According to r2SCAN+rVV10//rev-vdW-DF2, Rh(CH2CHCH2)2 adsorbed on Rh(111) precovered with 3.8 N per nm² (1.57 nm² cell) (remark: the same calculation in rev-vdW-DF2 missed its lab check on clean surfaces; the slab's lower magnetic state isn't used) has a ΔE<sub>f</sub> (vs. Rh(s), CH<sub>4</sub>(g), H<sub>2</sub>(g)) of 5.50 eV. At the r2SCAN+rVV10//rev-vdW-DF2 level, CHOH adsorbed on Mo(110) precovered with 2.3 (EtCp) per nm² (1.75 nm² cell) (remark: the same calculation in rev-vdW-DF2 missed its lab check on clean surfaces) shows a formation energy referenced to gas-phase CH<sub>4</sub>, H<sub>2</sub>O and H<sub>2</sub> of 1.22 eV. At the RPBE//rev-vdW-DF2 level, CH<sub>2</sub>(ads) on Ru(0001) at a preadsorbed hfac coverage of 1.3 nm⁻² (1.59 nm² cell, hfac: hexafluoroacetylacetonate) (remark: the same calculation in rev-vdW-DF2 missed its lab check on clean surfaces) shows a formation energy with CH<sub>4</sub>(g) and H<sub>2</sub>(g) as reference states of 0.88 eV. At the r2SCAN+rVV10//rev-vdW-DF2 level, cyclo[C(CH<sub>3</sub>)(SiCl)CHCHCHCH]* on Si-terminated HfSi(210) (b < c < a setting) (remark: the same calculation in rev-vdW-DF2 missed its lab check; some starts fell apart, so it may be short-lived) shows a ΔE<sub>form</sub> (ref. CH<sub>4</sub>(g), SiH<sub>4</sub>(g), HCl(g), H<sub>2</sub>(g)) of 4.71 eV. At the r2SCAN+rVV10//rev-vdW-DF2 level, SiH/Mo<sub>3</sub>Si(110) (Si-terminated, Si precoverage 14.8 nm⁻²) (1.35 nm² cell) (remark: the same calculation in rev-vdW-DF2 missed its lab check on clean surfaces; an adsorbed state may be short-lived; the layer has a lower arrangement that the search missed) shows a formation energy with SiH<sub>4</sub>(g) and H<sub>2</sub>(g) as reference states of -0.07 eV and a change in adsorption energy relative to the clean surface (positive = weaker binding) of 0.63 eV. At the r2SCAN+rVV10//rev-vdW-DF2 level, atomic H adsorbed on Si-terminated CoSi2(111) precovered with 2.7 Me-amd per nm² (1.49 nm² cell, Me-amd: N,N'-dimethylacetamidinate) (remark: the same calculation in rev-vdW-DF2 missed its lab check on clean surfaces; the layer rearranges into a lower form than its reference) shows a formation energy w.r.t. H<sub>2</sub> gas of -0.47 eV. At the HSE06+D3(BJ) level, an O vacancy near the interface of amorphous HfO2 on monolayer MoS2 (6.1 Å into the amorphous HfO2 from interface 2, at a site bonded to 3 Hf, Fermi level at the VBM of monolayer MoS2, against O2 molecules) (remark: one site in one model; not converged with the cell's size; a lower structure may be missing; not checked against measurements) shows a formation energy (q = +2) of -0.28 eV. According to HISS, interstitial O<sub>2</sub> in an amorphous In–Ga–Zn oxide with atomic ratio In:Ga:Zn = 5:1:6 (at a site beside a void where it rests at charge 0 as a triplet O2 molecule, with O bonded to no metal, and O bonded to Zn at 2.32 Å, Fermi level at the conduction band minimum, against O2 gas) (remark: a learned potential made the glass; not checked against measurements, and a related check on crystals missed; without dispersion; one site in one model) has a defect formation energy, q = -1 of -0.03 eV. At the optB88-vdW//rev-vdW-DF2 level, CH<sub>2</sub>CH<sub>2</sub>OH on acac-precovered Ir(111) (3.1 acac/nm²) (1.61 nm² cell, acac: acetylacetonate) (remark: the same calculation in rev-vdW-DF2 missed its lab check on clean surfaces; the layer rearranges into a lower form than its reference; the layer has a lower arrangement that the search missed; the search may have missed a lower arrangement of the layer) shows a formation energy referenced to gas-phase CH<sub>4</sub>, H<sub>2</sub>O and H<sub>2</sub> of 1.87 eV. At the HISS level, an O vacancy near the interface of Hf0.5Zr0.5O2/SiO2 on Si(001) (0.9 Å into the amorphous SiO2 from interface 2, the first interface of SiO2 with Hf0.5Zr0.5O2, at a site bonded to 1 Si + 1 Zr, Fermi level at the VBM of Si, against O2 molecules) (remark: one site in one model; not checked against measurements) shows a formation energy (q = +1) of 6.11 eV and a formation energy (q = 0) of 6.37 eV. According to HSE, interstitial H in amorphous In-Ga-Zn oxide (In:Ga:Zn = 1:3:2) (mean over 3 sites with 1 In + 1 Ga + 1 Zn around the hydroxyl's O, Fermi level at the conduction band minimum, against ½H2) (remark: a learned potential made the glass; not checked against measurements) has a defect formation energy, q = +1 of -0.10 eV. At the HISS level, an H interstitial near where SiO<sub>2</sub> meets the (1-100) face of GaN (0.1 Å into the amorphous SiO2 from interface 1, bonded to 1 O at charge +1, bonded to 1 Si at charge -1, Fermi level at the VBM of GaN, against H2 molecules) (remark: one site in one model; not checked against measurements) shows a formation energy (q = -1) of 3.43 eV. At the optB88-vdW//rev-vdW-DF2 level, Mo(NH3)Cp2 adsorbed on Mo/N-terminated β-Mo2N(001) (remark: the same calculation in rev-vdW-DF2 missed its lab check; an adsorbate's ring lies on the surface, and has nearly left its metal) shows a formation energy ΔE<sub>f</sub> with respect to solid molybdenum and gaseous CH<sub>4</sub>, NH<sub>3</sub> and H<sub>2</sub> of 8.46 eV. According to r²SCAN, interstitial O near the interface of Al2O3 on Al0.25Ga0.75N(0001) (0.5 Å into the Al0.25Ga0.75N from interface 1, the Ga face, (0001), of Al0.25Ga0.75N against Al2O3, bonded to 1 Al + 3 Ga at charge +2, bonded to 1 Al + 2 Ga at charge -2, Fermi level at the VBM of Al0.25Ga0.75N, against O2 molecules) (remark: one site in one model; includes a wider rearrangement of the stack; the defect moves or rebonds away from this site; its depth differs with its charge; not checked against measurements) has a formation energy (q = -2) of 5.44 eV. At the HISS level, a near-interface O vacancy in polar-face SiO<sub>2</sub>/4H-SiC interface model 3 (5.2 Å into the amorphous SiO2 from interface 2, the C face, (000-1), of 4H-SiC against SiO2, at a site bonded to 2 Si, Fermi level at the VBM of 4H-SiC, against O2 molecules) (remark: one site in one model; not checked against measurements) shows a formation energy (q = +1) of 5.73 eV and a formation energy (q = 0) of 6.36 eV. According to r²SCAN, interstitial O near the interface of HfO2/SiO2 on Si(110) (1.1 Å into the amorphous HfO2 from interface 3, the second interface of SiO2 with HfO2, bonded to 3 Hf + 1 O at charge 0, bonded to 2 Hf at charge -2, Fermi level at the VBM of Si, against O2 molecules) (remark: one site in one model; its depth differs with its charge; not checked against measurements) has a formation energy (q = -2) of -0.87 eV. According to HISS, N on O's site near the interface of amorphous Al2O3 on amorphous InGa3Zn2O8 (2.5 Å into the amorphous InGa3Zn2O8 from interface 1, at a site bonded to 2 Ga + 2 Zn, Fermi level at the VBM of amorphous InGa3Zn2O8, against N2 molecules and O2 molecules) (remark: one site in one model; includes a wider rearrangement of the stack; not checked against measurements) has a formation energy (q = +1) of 2.32 eV. At the HSE level, Al_Si near the SiO<sub>2</sub>/Al<sub>0.25</sub>Ga<sub>0.75</sub>N heterointerface on the polar faces (5.7 Å into the amorphous SiO2 from interface 2, the N face, (000-1), of Al0.25Ga0.75N against SiO2, at a site bonded to 4 O, Fermi level at the VBM of Al0.25Ga0.75N, against fcc Al and Si) (remark: one site in one model; includes a wider rearrangement of the stack; not converged with the cell's size; a hybrid's energy for a metal is a doubtful reference; not checked against measurements) shows a formation energy (q = +2) of 1.35 eV. According to HISS, zinc interstitial near the heterointerface of an amorphous HfO<sub>2</sub> film on amorphous In<sub>3</sub>GaZn<sub>2</sub>O<sub>8</sub> (2.9 Å into the amorphous HfO2 from interface 2, bonded to 5 O at charge +2, Fermi level at the VBM of amorphous In3GaZn2O8, against hcp Zn) (remark: one site in one model; a hybrid's energy for a metal is a doubtful reference; not checked against measurements) has a formation energy (q = +2) of -6.46 eV. At the r²SCAN level, V_Ge near the SiO<sub>2</sub>/Si<sub>0.75</sub>Ge<sub>0.25</sub>(001) interface with Si<sub>0.75</sub>Ge<sub>0.25</sub> coherently strained to Si (6.1 Å into the Si0.75Ge0.25 from interface 2, at a site bonded to 1 Ge + 3 Si, Fermi level at the VBM of Si0.75Ge0.25, against Ge) (remark: one site in one model; a nearby site is lower; a lower state of another sort isn't counted; not checked against measurements) shows a formation energy (q = +1) of 3.80 eV and a formation energy (q = 0) of 3.64 eV. According to r2SCAN+rVV10//rev-vdW-DF2, N(CH<sub>3</sub>)<sub>2</sub>/NiSi(010) (Ni/Si-terminated, axis convention b < a < c) (remark: the same calculation in rev-vdW-DF2 missed its lab check) has a formation energy referenced to gas-phase CH<sub>4</sub>, NH<sub>3</sub> and H<sub>2</sub> of 0.74 eV. At the HISS level, a Ga vacancy near the interface of pseudomorphic Al0.25Ga0.75N on GaN(0001) (3.5 Å into the Al0.25Ga0.75N from interface 2, the N face, (000-1), of GaN against Al0.25Ga0.75N, at a site bonded to 4 N, Fermi level at the VBM of GaN, against α-Ga) (remark: one site in one model; a hybrid's energy for a metal is a doubtful reference; not checked against measurements) shows a formation energy (q = 0) of 8.12 eV, a formation energy (q = -1) of 9.73 eV, a formation energy (q = -2) of 11.85 eV and a formation energy (q = -3) of 14.44 eV. According to r2SCAN+rVV10//rev-vdW-DF2, Ir(C<sub>2</sub>H<sub>4</sub>) on Al/Ir-terminated IrAl(110) with 5.9 preadsorbed AlCl per nm² (1.02 nm² cell) (remark: the same calculation in rev-vdW-DF2 missed its lab check on clean surfaces) has a ΔE<sub>f</sub> (vs. Ir(s), CH<sub>4</sub>(g), H<sub>2</sub>(g)) of 0.53 eV and a change in adsorption energy relative to the clean surface (positive = weaker binding) of -1.91 eV. According to optB88-vdW//rev-vdW-DF2, CCHCHC adsorbed on Si-terminated hexagonal MoSi2(10-11) (remark: the same calculation in rev-vdW-DF2 missed its lab check) has a formation energy with CH<sub>4</sub>(g) and H<sub>2</sub>(g) as reference states of 4.83 eV. According to r2SCAN+rVV10//rev-vdW-DF2, Al(hfac)(CH3) adsorbed on Al/Cu-terminated θ-CuAl2(101) (hfac: hexafluoroacetylacetonate) (remark: the same calculation in rev-vdW-DF2 missed its lab check) has an E<sub>f</sub> [Al(s)/CH<sub>4</sub>(g)/H<sub>2</sub>O(g)/HF(g)/H<sub>2</sub>(g) references] of 7.33 eV. At the HSE level, H_i near a-SiO<sub>2</sub> on β-Ga<sub>2</sub>O<sub>3</sub>(-201) (5.2 Å into the β-Ga2O3 from interface 2, bonded to 1 O at charge +1, bonded to 2 Ga at charge -1, Fermi level at the VBM of β-Ga2O3, against H2 molecules) (remark: one site in one model; its depth differs with its charge; not checked against measurements) shows a formation energy (q = +1) of -2.83 eV. At the optB88-vdW//rev-vdW-DF2 level, MeCp adsorbed on Hf/N-terminated HfN(100) (remark: the same calculation in rev-vdW-DF2 missed its lab check) shows a formation energy with CH<sub>4</sub>(g) and H<sub>2</sub>(g) as reference states of 4.37 eV. At the rev-vdW-DF2 level, Ni(cyclo[CCHCHCHCH])(CH<sub>2</sub>CHCH<sub>2</sub>) adsorbed on Al-terminated Ni<sub>2</sub>Al<sub>3</sub>(10-11) (remark: this method missed its lab check; an adsorbate's ring lies on the surface, and has nearly left its metal) shows a ΔE<sub>f</sub> (vs. Ni(s), CH<sub>4</sub>(g), H<sub>2</sub>(g)) of 6.51 eV. At the rev-vdW-DF2 level, CH3N(CH2)CH3 adsorbed on Al/Ru-terminated RuAl(110) (remark: this method missed its lab check) shows a formation energy referenced to gas-phase CH<sub>4</sub>, NH<sub>3</sub> and H<sub>2</sub> of 1.93 eV. According to r²SCAN, Zn on Si's site near the interface of amorphous SiO2 on amorphous InGaZnO4 (0.5 Å into the amorphous SiO2 from interface 2, at a site bonded to 4 O, Fermi level at the VBM of amorphous InGaZnO4, against hcp Zn and Si) (remark: one site in one model; includes a wider rearrangement of the stack; not checked against measurements) has a formation energy (q = 0) of 7.65 eV. According to RPBE//rev-vdW-DF2, Rh(cyclo[CCHCHCHCH]) adsorbed on Al/Rh-terminated RhAl(110) precovered with 4.9 AlCl per nm² (1.01 nm² cell) (remark: the same calculation in rev-vdW-DF2 missed its lab check on clean surfaces; an adsorbed state may be short-lived) has a ΔE<sub>f</sub> (vs. Rh(s), CH<sub>4</sub>(g), H<sub>2</sub>(g)) of 6.60 eV and a change in adsorption energy relative to the clean surface (positive = weaker binding) of -0.91 eV. According to r²SCAN, interstitial H near the Si(111)/Si<sub>3</sub>N<sub>4</sub> interface (1.3 Å into the amorphous Si3N4 from interface 2, bonded to 1 N at charge +1, bonded to 1 N at charge -1, Fermi level at the VBM of Si, against H2 molecules) (remark: one site in one model; its rebonding leaves an atom further out short of a bond; the H stays a proton, with its electrons on the stack's own atoms; not converged with the cell's size; not checked against measurements) has a formation energy (q = -1) of 1.33 eV.